1. HfTaB4 (P6/mmm): DFT (LDA) DOS within ~0.2 eV of EF 0.216 states/eV per atom
2. Pt3Ni2Al (No. 65): EAM (force field) cell volume per atom 13.4 A^3/atom
3. TaMo(010) surface (No. 12), 6.8 Å film: MACE-MPA-0 (machine-learned potential) surface energy 2.79 J m⁻²
4. Ga2AlP3 (Cm), neutral Al vacancy (site 1 of 2), 36-atom cell, from the pure elements: DFT-PBEsol (remark: doubtful) E_f 4.86 eV
5. RhAg8(001) surface (No. 139), 8.1 Å film: r2SCAN+SOC (remark: doubtful) DOS within ~0.2 eV of EF 0.302 states/eV per atom
6. Nb2WMo8(100) surface (No. 12), 7.8 Å film: DFT-r2SCAN DOS within ~0.2 eV of EF 0.909 states/eV per atom
7. V6AuSi (No. 200), neutral missing Si atom (Va(Si)), 32-atom cell: DFT-r2SCAN mean radial shift ⟨Δr⟩ of the defect's first neighbours (negative if inward) 0.105 Å, largest displacement of a host atom 0.131 Å
8. CaAg2GaS4(100) surface (No. 121), 10.2 Å film: DFT (LDA) DOS within ~0.2 eV of EF 0.448 states/eV per atom
9. SrCa2Te3(010) surface (No. 71), 9.6 Å film: DFT-HSE06 surface energy 0.30 J m⁻²
10. Ba9SrCa2 (No. 123), neutral C interstitial defect (C(i)), 24-atom cell: WC DOS within ~0.4 eV of EF 1.199 states/eV per atom
11. Mn3Fe6PdNi2 (No. 99), Co dopant on a Ni site (Co(Ni)) (next to 8 Fe and 4 Mn), 1 in 8: DFT-PBEsol (remark: doubtful) DOS within ~0.4 eV of EF 1.153 states/eV per atom, spin polarization ratio near the Fermi energy 4.08 %, net magnetic moment of the simulation cell (spin only) 43.61 μ_B, max. atomic spin moment ms 2.485 μ_B
12. MnNi3(100) surface (No. 139), 5.2 Å film: vdW-DF2 (remark: not the ground state) work function 4.44 eV
13. Pb8S5Se3 (No. 25), neutral missing Pb atom (v(Pb)) (site 2 of 8), 32-atom cell: DFT-HSE06 theoretical max. energy gap near EF 0.902 eV, theoretical occupied-unoccupied gap 0.000 eV
14. CaNi4Ge6(100) surface (No. 121), 9.4 Å film: DFT-PBEsol surface energy 1.26 J m⁻²
15. Ti3FeS6 (No. 163), neutral missing Fe atom (v(Fe)), 40-atom cell: r2SCAN+rVV10 DOS within ~0.4 eV of EF 0.429 states/eV per atom, spin polarization ratio near the Fermi energy -32.47 %, net magnetic moment of the simulation cell (spin only) 11.7 μ_B, max. atomic spin moment ms 3.468 μ_B
16. TaAs (P63/mmc), (10-10) surface, 8.7 Å film: r2SCAN+SOC (remark: doubtful: it includes the strain energy of another functional's geometry) surface energy 1.57 J m⁻²